DFT results

PdIn (Pm-3m) by BEEF-vdW → density of states within about 0.4 eV of the Fermi energy 0.393 states/eV per atom
wurtzite gallium monoarsenide (P6₃mc), molybdenum replacing gallium (Mo_{Ga}), 1 in 18 by r2SCAN+rVV10 (remark: doubtful: it includes the strain energy of another functional's geometry) → substitution energy 2.92 eV
Ba₂Y₂Te₃SeH₂ (Fmmm) by r2SCAN meta-GGA → enthalpy of formation -1.57 eV per atom
Co₂Ag₂Cu (001) surface (C2/m), 11.0 Å film by PET-OMat-S (machine-learned potential) → surface energy per unit area 1.16 J/m^2
rock-salt indium(II) telluride, gold replacing indium (Au_{In}), 1 in 16 by DFT (PBEsol) → substitution energy 0.46 eV
LaNiSb₂ (P4/nmm) by DFT-LDA → density of states within about 0.4 eV of the Fermi energy 0.618 states/eV per atom
Li₁₀CuAgO₈ (C2/m) by SevenNet-l3i5+D3(BJ) (machine-learned potential) → arithmetic mean of the Voigt and Reuss shear moduli 38.51 GPa, E_VRH 99.56 GPa, Γ-point frequency of the computational cell's topmost phonon branch 662.7 cm^-1, ΔH_mix relative to Li₅CuO₄ (C2/m) and Li₅AgO₄ (C2/m) 5.813 meV atom⁻¹, ν_H 0.293, isotropic aggregate V_P 6.471 km s⁻¹
MgHg₂Zn₂Te₅ (Imm2) by HISS → theoretical E_g^dir 1.422 eV, directionally averaged hole effective mass (harmonic mean) 0.264 m0
Ti₄Fe₂As₃ (Amm2) by DFT (PBEsol) → enthalpy of formation -0.80 eV per atom
SrIn4Ga3 (P4/mmm), neutral Sr vacancy, 32-atom cell by r2SCAN meta-GGA → density of states within about 0.4 eV of the Fermi energy 0.311 states/eV per atom
Ir₇Cu (Fm-3m) by HISS → density of states within about 0.4 eV of the Fermi energy 0.680 states/eV per atom
BaAl₂Se₄ (Cccm) by r2SCAN meta-GGA → bulk modulus 31 GPa